Compound, Symmetry, Theory, Theoretical electronic band gap [eV]
CaCo2Si2, "P4/nmm, tetragonal", r2SCAN, 0.00
AgAlMg, "Imma, orthorhombic", r2SCAN, 0.00
vacancy-ordered double perovskite Cl6K2Ti, -, HSE06, 3.39
Lu(OH)2Br, Pnma, HSE06, 5.42
Be2K2MgSe4, "C2/m, monoclinic", HSE06, 3.62
K2MoS4, "Pnma, orthorhombic", HSE06, 2.09
CoF5Ru, "C2/c, monoclinic", HSE06, 2.64
Hf3NiBe2Al3, P-62m, r2SCAN, 0.00
BiIn2PdS6, "P21/m, monoclinic", r²SCAN+rVV10, 0.00
BiNpO2Pu, "Cmcm, orthorhombic", HSE06, 0.00
Ba6P3S, "P21/c, monoclinic", HSE06, 0.00
CuMgP2O7, P21/c, r²SCAN+U, 2.52
FrMgP, "P4/nmm, tetragonal", HSE06, 1.90
As2Au3Cs3, "R-3m, rhombohedral", HSE06, 1.85
AsAu2Ca2P, "P-6m2, hexagonal", r2SCAN, 0.00
C2H8AgN2O4Re, "P-1, triclinic", HSE06, 3.88
Ba5Bi5Sn2, "C2/m, monoclinic", r²SCAN+rVV10, 0.00
ScZr3, "P63/mmc, hexagonal", r2SCAN, 0.00
AmMnSe3, "Cmcm, orthorhombic", HSE06, 0.00
Li2EuYF8, I-4, HSE06, 5.43
Au2CaF12, "P-4m2, tetragonal", HSE06, 3.79
BaCoO5Pu, "C2/c, monoclinic", HSE06, 1.81
B6La4O15, "C2/c, monoclinic", HSE06, 6.53
Ag(C6H4N2)2(NO3), "C2, monoclinic", HSE06, 3.12